According to HSE06 with spin–orbit coupling, free holes in Na3AgS2 [No. 72] has a S (600 K, doping 1e+18 cm⁻³) of 728 uV/K, a S (600 K, doping 1e+19 cm⁻³) of 530 uV/K, a S (600 K, doping 1e+20 cm⁻³) of 333 uV/K and a S (600 K, doping 1e+21 cm⁻³) of 151 uV/K.

At the HSE06 with spin–orbit coupling level, holes in Nb2Ru3Si2 [R3m] shows a S (600 K, doping 1e+18 cm⁻³) of 601 uV/K, a S (600 K, doping 1e+19 cm⁻³) of 457 uV/K, a S (600 K, doping 1e+20 cm⁻³) of 268 uV/K and a S (600 K, doping 1e+21 cm⁻³) of 132 uV/K.

According to HSE06 with spin–orbit coupling, free holes in Ag2BiO3 [No. 34] has a S (600 K, doping 1e+18 cm⁻³) of 604 uV/K, a S (600 K, doping 1e+19 cm⁻³) of 407 uV/K, a S (600 K, doping 1e+20 cm⁻³) of 218 uV/K and a S (600 K, doping 1e+21 cm⁻³) of 84 uV/K.

According to r²SCAN with spin–orbit coupling, holes in CaAu2SnS4 [I222] has a S (600 K, doping 1e+18 cm⁻³) of 551 uV/K, a S (600 K, doping 1e+19 cm⁻³) of 354 uV/K, a S (600 K, doping 1e+20 cm⁻³) of 168 uV/K and a S (600 K, doping 1e+21 cm⁻³) of 54 uV/K.

According to r²SCAN with spin–orbit coupling, free holes in WC-type ZrTe (remark: The undoped crystal's own electrons and holes change the coefficient by 10 μV/K or more up to 10²⁰ per cm³ at 300 K, up to 10²⁰ at 600 K and up to 10²¹ at 900 K, and the second set's often at heavier doping and lower temperature too. Those values hang on the overlap, and on giving electrons and holes the same relaxation time. r2SCAN can close a real gap. HSE06 gives these bands no gap) has a S (600 K, doping 1e+18 cm⁻³) of 42 uV/K, a S (600 K, doping 1e+19 cm⁻³) of 43 uV/K, a S (600 K, doping 1e+20 cm⁻³) of 53 uV/K and a S (600 K, doping 1e+21 cm⁻³) of 55 uV/K.

At the r²SCAN with spin–orbit coupling level, free holes in ordered CdGeAs1.5P0.5 [No. 5] (remark: The undoped crystal's own electrons and holes change the coefficient by 10 μV/K or more up to 10¹⁸ per cm³ at 600 K and up to 10¹⁹ at 900 K, and the second set's often at heavier doping and lower temperature too. Those values hang on the gap, and on giving electrons and holes the same relaxation time. r2SCAN usually makes a gap too narrow. HSE06 gives these bands a gap of 0.83 eV) shows a S (600 K, doping 1e+18 cm⁻³) of 475 uV/K, a S (600 K, doping 1e+19 cm⁻³) of 318 uV/K, a S (600 K, doping 1e+20 cm⁻³) of 175 uV/K and a S (600 K, doping 1e+21 cm⁻³) of 80 uV/K.

According to r²SCAN with spin–orbit coupling, electrons in RbSb2 [C2/m] (remark: The undoped crystal's own electrons and holes change the coefficient by 10 μV/K or more up to 10¹⁸ per cm³ at 600 K and up to 10¹⁹ at 900 K, and the second set's often at heavier doping and lower temperature too. Those values hang on the gap, and on giving electrons and holes the same relaxation time. r2SCAN usually makes a gap too narrow. HSE06 gives these bands a gap of 0.83 eV) has a S (600 K, doping 1e+18 cm⁻³) of -590 uV/K, a S (600 K, doping 1e+19 cm⁻³) of -419 uV/K, a S (600 K, doping 1e+20 cm⁻³) of -238 uV/K and a S (600 K, doping 1e+21 cm⁻³) of -100 uV/K.

According to HSE06 with spin–orbit coupling, electrons in ZnInGaTe4 [I-4] has a S (600 K, doping 1e+18 cm⁻³) of -547 uV/K, a S (600 K, doping 1e+19 cm⁻³) of -351 uV/K, a S (600 K, doping 1e+20 cm⁻³) of -174 uV/K and a S (600 K, doping 1e+21 cm⁻³) of -71 uV/K.

At the r²SCAN with spin–orbit coupling level, conduction electrons in CoP3 [No. 204] (remark: The undoped crystal's own electrons and holes change the coefficient by 10 μV/K or more up to 10²⁰ per cm³ at 300 K, up to 10²¹ at 600 K and up to 10²¹ at 900 K, and the second set's often at heavier doping and lower temperature too. Those values, of which some even have their sign reversed, hang on the overlap, and on giving electrons and holes the same relaxation time. r2SCAN can close a real gap. HSE06 gives these bands a gap of 0.17 eV) shows a S (600 K, doping 1e+18 cm⁻³) of 7 uV/K, a S (600 K, doping 1e+19 cm⁻³) of -5 uV/K, a S (600 K, doping 1e+20 cm⁻³) of -101 uV/K and a S (600 K, doping 1e+21 cm⁻³) of -154 uV/K.

At the r²SCAN with spin–orbit coupling level, holes in YRh3Si2 [P6/mmm] (remark: The undoped crystal's own electrons and holes change the coefficient by 10 μV/K or more up to 10²¹ per cm³ at 300 K, up to 10²¹ at 600 K and up to 10²¹ at 900 K, and the second set's often at heavier doping and lower temperature too. Those values, of which some even have their sign reversed, hang on the overlap, and on giving electrons and holes the same relaxation time. HSE06 gives these bands no gap) shows a S (600 K, doping 1e+18 cm⁻³) of -6 uV/K, a S (600 K, doping 1e+19 cm⁻³) of -5 uV/K, a S (600 K, doping 1e+20 cm⁻³) of -5 uV/K and a S (600 K, doping 1e+21 cm⁻³) of -2 uV/K.

At the HSE06 with spin–orbit coupling level, free holes in Ca4Hf4O11 [No. 6] shows a S (600 K, doping 1e+18 cm⁻³) of 544 uV/K, a S (600 K, doping 1e+19 cm⁻³) of 348 uV/K, a S (600 K, doping 1e+20 cm⁻³) of 168 uV/K and a S (600 K, doping 1e+21 cm⁻³) of 65 uV/K.

At the HSE06 with spin–orbit coupling level, conduction electrons in ilmenite CdSnO3 [No. 148] shows a S (600 K, doping 1e+18 cm⁻³) of -392 uV/K, a S (600 K, doping 1e+19 cm⁻³) of -203 uV/K and a S (600 K, doping 1e+20 cm⁻³) of -65 uV/K.